Computed values

indium zinc oxide (amorphous, 1 In per 2 Zn), Zn atom (bonded to 4 O; 3.92 Å from the defect) at an O vacancy (charge +2; the missing O was bonded to 4 Zn; nearest metals Zn at 2.0 Å, Zn at 2.1 Å, Zn at 2.3 Å, Zn at 2.5 Å and Zn at 3.5 Å) | LAK on r2SCAN geometries (remark: such values missed their lab check; a learned potential made the glass; includes a lasting rearrangement of the glass) | quadrupole coupling C_Q of ⁶⁷Zn: 19.5 MHz
indium zinc oxide (amorphous, 1 In per 5 Zn), Zn atom (bonded to 4 O; 2.44 Å from the defect) at an O vacancy holding two H (charge +2; as one H on metal and a hydroxyl; the missing O was bonded to 4 Zn; nearest metals Zn at 1.9 Å, Zn at 2.0 Å, Zn at 2.2 Å, Zn at 2.4 Å and Zn at 2.7 Å) | HSE06 on r2SCAN geometries (remark: such values missed their lab check; a learned potential made the glass) | quadrupole coupling C_Q of ⁶⁷Zn: -30.7 MHz
amorphous multicomponent oxide with In, Ga and Zn cations in a mole ratio of 2:1:3, Zn atom (bonded to 4 O; 3.03 Å from the defect) at an O vacancy (charge 0; the missing O was bonded to 2 In and 1 Zn; nearest metals In at 2.0 Å, Zn at 2.3 Å, In at 2.6 Å, Zn at 2.6 Å and In at 3.0 Å) | r2SCAN meta-GGA (remark: such values missed their lab check; a learned potential made the glass; it may ionize in a larger cell) | quadrupole coupling C_Q of ⁶⁷Zn: 19.4 MHz | field-gradient asymmetry η: 0.40
gallium zinc oxide (amorphous, 1 Ga per 1 Zn), Zn atom (bonded to 4 O; 3.19 Å from the defect) at interstitial H (charge -1; as H on metal; nearest metals Zn at 1.6 Å, Zn at 2.0 Å, Zn at 3.2 Å, Ga at 3.2 Å and Zn at 3.5 Å) | LAK on r2SCAN geometries (remark: such values missed their lab check; a learned potential made the glass; usually not the lowest form at this charge; the sign means little, as η is near 1) | quadrupole coupling C_Q of ⁶⁷Zn: 16.6 MHz
indium zinc oxide (amorphous, 2 In per 1 Zn), Zn atom (bonded to 4 O at 1.94 to 2.16 Å), defect-free, melt-quenched sample 7 | r2SCAN meta-GGA (remark: such values missed their lab check; a learned potential made the glass) | quadrupole coupling C_Q of ⁶⁷Zn: 24.4 MHz | field-gradient asymmetry η: 0.62
gallium zinc oxide (amorphous, 1 Ga per 5 Zn), Zn atom (bonded to 4 O; 3.19 Å from the defect) at interstitial H (charge -1; as H on metal; nearest metals Zn at 1.6 Å, Zn at 1.6 Å, Zn at 2.8 Å, Zn at 2.9 Å and Zn at 3.2 Å) | LAK on r2SCAN geometries (remark: such values missed their lab check; a learned potential made the glass; usually not the lowest form at this charge; includes a lasting rearrangement of the glass) | quadrupole coupling C_Q of ⁶⁷Zn: -15.1 MHz
amorphous Ga-Zn oxide (Ga:Zn = 1:2), Zn atom (bonded to 4 O; 2.29 Å from the defect) at interstitial H (charge +1; as a hydroxyl; nearest metals Zn at 2.3 Å, Zn at 2.4 Å, Ga at 2.5 Å, Zn at 2.8 Å and Zn at 3.0 Å) | LAK on r2SCAN geometries (remark: such values missed their lab check; a learned potential made the glass) | quadrupole coupling C_Q of ⁶⁷Zn: -18.3 MHz
gallium zinc oxide (amorphous, 2 Ga per 1 Zn), Zn atom (bonded to 4 O; to 5 O without the defect; 3.93 Å from the defect) at an O vacancy (charge 0; the missing O was bonded to 3 Ga; nearest metals Ga at 1.3 Å, Ga at 1.8 Å, Ga at 2.9 Å, Zn at 3.4 Å and Ga at 3.5 Å) | r2SCAN meta-GGA (remark: such values missed their lab check; a learned potential made the glass; includes a lasting rearrangement of the glass) | quadrupole coupling C_Q of ⁶⁷Zn: 31.8 MHz | field-gradient asymmetry η: 0.51